With r²SCAN, we obtain for KZrS2F (P21/m) an electron mass (along b) of 0.35 m_e and an electron mass (along c) of 4.9 m_e.